First-principles data

1. elpasolite Cs2KFeF6, (110) slab, terminated by 2 F, with Cs2KFeF2 beneath: r²SCAN+U surface energy 0.40 J/m²
2. Sc2S3 (space group R-3), (0001) surface, ending in half a plane of Sc over 3 S: r²SCAN surface energy 0.76 J/m²
3. SrYBS4 (space group P21/m), (010) slab, S-terminated, with SrYBS2 beneath: r²SCAN surface energy 0.54 J/m²
4. YZn3 (space group Pnma), (100) slab, Zn-terminated, with Zn beneath: r²SCAN surface energy 1.42 J/m²
5. Li2Cu2TeO6 (space group C2/m), (001) slab, terminated by a half-occupied layer of Li, with 2 O, pattern: 1 of 2 that end so beneath: r²SCAN surface energy 0.60 J/m²
6. ordered Cd0.75Zn0.25Te (space group I-42m), (102) slab, Te-terminated, with Cd3ZnTe2 beneath: r²SCAN+rVV10 surface energy 0.39 J/m²
7. In2O3 (space group Pbcn), (001) surface, ending in half a plane of O over O and In: r²SCAN surface energy 1.53 J/m²
8. YNiIn2 (space group Cmcm), (100) slab, YNiIn2-terminated, with YNiIn2 beneath: r²SCAN surface energy 1.35 J/m²
9. Ca2CuO3 (space group Immm), (101) slab, Ca-terminated, with O beneath: r²SCAN surface energy 1.35 J/m²
10. SmAgAs2 (space group P4/nmm), (100) slab, SmAgAs2-terminated, with SmAgAs2 beneath: r²SCAN surface energy 1.22 J/m²
11. La4GeSe3 (space group I4/mmm), (101) slab, terminated by a half-occupied layer of LaSe, with LaSe and LaGe beneath: r²SCAN+rVV10 surface energy 1.03 J/m²
12. Sr2Cu2ZnO2S2 (space group I4/mmm), (101) slab, terminated by a half-occupied layer of ZnO, with S beneath: r²SCAN surface energy 0.84 J/m²